We ran DFT-HSE06 on the rhombohedral Cs$_5$AuAs$_2$(11$\bar{2}$0) surface in No. 166 (thickness t = 6.1 Å) and found that its theoretical direct band gap is 0.325 eV.
When Cd substituting for Mn in Mn2FeGe in P4/mmm (1 in 16) is calculated with DFT-r2SCAN (remark: doubtful: it relaxed to a cell whose proportions differ from the given one's by over 8%), the density of states within about 0.4 eV of the Fermi energy is 0.603 states/eV per atom, the spin polarisation in the vicinity of the Fermi level is -16.74 %, the total spin magnetic moment of the cell is 62.87 Bohr magnetons and the largest local magnetic moment (spin contribution) is 3.262 Bohr magnetons.
We ran r2SCAN+D3(BJ) on a neutral interstitial C atom in tetragonal HfIn$_2$ in No. 123 (24-atom simulation cell, Hf-rich chemical potentials) and found that its formation energy is -0.33 eV.
When the (001) surface of Sn2Se3 in Pnma (14.3 Å film) is calculated with r2SCAN+rVV10 (remark: doubtful: it includes the strain energy of another functional's geometry), the surface formation energy is 0.20 J/m².
When the cubic MnFeAl$_2$(1 1 0) surface in No. 225 (thickness t = 4.1 Å) is calculated with optPBE-vdW, the density of states within about 0.2 eV of the Fermi energy is 0.674 states/eV per atom, the spin polarisation in the vicinity of the Fermi level is -25.63 % and the largest local magnetic moment (spin contribution) is 2.852 Bohr magnetons.
We ran DFT-r2SCAN on the hexagonal Hf$_2$Zr$_7$(10$\bar{1}$0) surface in No. 189 (thickness t = 22.4 Å) and found that its E$_{vac}$ − E$_F$ is 4.20 eV.
When a neutral Bi vacancy (next to 2 Bi, 1 Sb and 3 Sn) in Sn3SbBi3 in P-1 (28-atom cell, from the pure elements) is calculated with DFT-HSE06 (remark: doubtful: it includes the strain energy of another functional's geometry), the formation energy is 0.76 eV.
When the monoclinic PtCu$_3$Zn(1 0 0) surface in No. 12 (thickness t = 8.2 Å) is calculated with DFT-PBEsol, the E$_{vac}$ − E$_F$ is 4.41 eV.